We ran TPSS on rock-salt ZrN and found that its average DOS within approximately ±0.2 eV of the Fermi level is 0.334 states/eV per atom and its Fermi-surface average of vF is 10.17 10⁵ m/s. We ran AM05 on orthorhombic ordered Ta0.25Nb0.75N (space group #25) (biaxially strained by -1.5% in the (001) plane, cell otherwise fixed) and found that its average DOS within approximately ±0.2 eV of the Fermi level is 0.190 states/eV per atom. We ran revTPSS on cubic AlGaO3 (space group #221) and found that its average DOS within approximately ±0.2 eV of the Fermi level is 0.399 states/eV per atom. We ran WC on tetragonal Al3Ti (space group #139) (lattice parameters set to CuAl3 values) and found that its average DOS within approximately ±0.2 eV of the Fermi level is 0.646 states/eV per atom and its Fermi-surface average of vF is 3.357 10⁵ m/s. We ran WC on NaTi2CAs (space group P4mm) (remark: doubtful) and found that its average DOS within approximately ±0.2 eV of the Fermi level is 0.423 states/eV per atom. When rock-salt AgF is calculated with PBE+D3 (remark: doubtful), the average DOS within approximately ±0.2 eV of the Fermi level is 0.163 states/eV per atom. When rhombohedral ordered HgTe0.5S0.5 (space group #166) (lattice parameters set to In2TeS values) is calculated with DFT-PBE, the average DOS within approximately ±0.2 eV of the Fermi level is 0.585 states/eV per atom and the Fermi-surface average of vF is 5.051 10⁵ m/s. We ran PBE+D3(BJ) on hexagonal Be4CuAs3 (space group #187) and found that its average DOS within approximately ±0.2 eV of the Fermi level is 0.330 states/eV per atom.